Computed values

Within one-shot HSE06 on r2SCAN+rVV10 orbitals and geometries, a free-standing (011) film of 8 cation layers cut from monoclinic (P21/c) HfO2 (with 2 H2O taken up on each face per 37 Å² cell) (remark: not checked against measurements; sensitive to the arrangement of H) is found to have an ionisation potential shift relative to the clean slab (measured from the bulk valence band maximum, averaged over the two faces) of 0.42 eV.
a free-standing (110) slab of monoclinic (P21/c) ZrO₂ with 8 cation layers (HCl adsorbed on both faces, 1 per 39 Å² on each) was studied in one-shot HSE06 on r2SCAN+rVV10 orbitals and geometries (remark: not checked against measurements; sensitive to the arrangement of H), where its ionisation potential shift relative to the clean slab (measured from the bulk valence band maximum, averaged over the two faces) equals 2.06 eV.